First-principles data

[DD-PBE0 on HSE06 geometries] C (carbon) in No. 227, As–C defect pair (As_C–C_i), charge 0, spin 1/2, about Cs symmetry, nucleus: C with 4 C at 1.45 to 1.58 Å, 2.22 Å from the atom with the most spin, mean of 2 alike (remark: its atoms moved far from the named sites): A_iso(¹³C) = 65.9 MHz, anisotropic ¹³C HFC A_aniso (A∥ = A_iso + 2A_aniso) = 5.47 MHz, net unpaired spin inside the atomic Voronoi polyhedron = 0.041 electrons
[r2SCAN meta-GGA] amorphous oxide with a metal composition of In:Ga:Zn = 3:1:2, O atom (bonded to 2 In, 1 Ga and 1 Zn; to 1 In, 1 Ga and 1 Zn without the defect; 2.54 Å from the defect) at an O vacancy holding two H (charge 0; as two H on metals; the missing O was bonded to 1 In and 2 Zn; nearest metals Zn at 2.0 Å, In at 2.0 Å, Zn at 2.3 Å, In at 3.2 Å and Ga at 3.5 Å) (remark: such values missed their lab check; a learned potential made the glass): ¹⁷O quadrupolar coupling constant C_Q = 3.77 MHz, electric-field-gradient (EFG) asymmetry η = 0.33
[DD-r2SCAN] 4H-carborundum in No. 186, Sc–Si defect pair (Sc_Si–Si_C), in its lowest form at each charge (remark: its two charges lie on unlike sites or axes; not checked against measurements): ε(3+/1+) − E_v = 1.07 eV, pressure coefficient of the (+3/+1) transition level relative to the valence band maximum = 22 meV/GPa, pressure coefficient of E_C − ε(+3/+1) = -19 meV/GPa
[LAK on r2SCAN geometries] amorphous oxide with a metal composition of In:Ga:Zn = 1:3:6, O atom (neighbours Ga at 1.83 Å (which has 4 O), Zn at 1.89 Å (4 O), In at 2.08 Å (3 O); 3.51 Å from the defect) at an O vacancy holding one H (charge 0; as H on metal; the missing O was bonded to 4 Zn; nearest metals Zn at 1.8 Å, Zn at 2.2 Å, Zn at 2.8 Å, Zn at 2.9 Å and In at 3.4 Å) (remark: a learned potential made the glass; it may ionize in a larger cell; this form is never the stable one in HSE06): spin-up minus spin-down s-electron count in the atomic PAW sphere = 0.010 electrons, spin-up minus spin-down p occupancy of the atom's PAW sphere = 0.064 electrons
[PBEsol on HSE06 geometries] GaN (gallium mononitride), Cd–Fe defect pair (Cd_Ga–Fe_Ga), charge 0, spin 2, about C1 symmetry, nucleus: Ga with 4 N at 1.93 to 1.95 Å, 3.23 Å from the atom with the most spin: ⁶⁹Ga nuclear quadrupole coupling eQV_zz/h = 9.93 MHz, net unpaired spin inside the atomic Voronoi polyhedron = 0.019 electrons
[r2SCAN+rVV10] (0001)-oriented α-Al2O3 with a hydroxylated surface (15.3 bridging OH sites/nm²), band of the symmetric Hf-O stretch of O bonded to two Al and Hf (mixed with the Al-O stretch of O bonded to two Al and Hf; skeletal bend at Al bonded to six O; one mode per cell) at the reacting site after the step O-H* + O-Hf(OH)3* → (O)2Hf(OH)2* + H2O (earlier: HfCl4 binds at O-H and loses Cl as HCl, then H2O replaces the grafted group's Cl with OH, releasing HCl (three times)), 1.4 nm² cell (remark: such values missed their lab check in r2SCAN+rVV10; the product may have lower forms): harmonic frequency = 861 cm^-1, vibrational wavenumber in the harmonic approximation with hydrogen exchanged for deuterium = 873 cm^-1
[DD-PBE0 on HSE06 geometries] rutile titanium(IV) oxide, Rh on the Ti site, charge +2, spin 3/2, about C2 symmetry, nucleus: Ti with 6 O at 1.80 to 2.19 Å, 3.07 Å from the atom with the most spin, mean of 2 alike (remark: hardly checked against measurements for such a metal; the ground state is unsure): ⁴⁷Ti isotropic hyperfine coupling constant = -2.19 MHz, ⁴⁷Ti anisotropic hyperfine coupling b (A∥ = a + 2b) = -0.61 MHz
[RPBE//r2SCAN+rVV10] clean GaAs(001)-β2(2×4), reaction Sb2(g) → Sb2* (adsorption of a growth species), 2.55 nm² cell (remark: not checked against measurements): adsorption energy E(surface + adsorbate) − E(surface) − E(free adsorbate) = -0.82 eV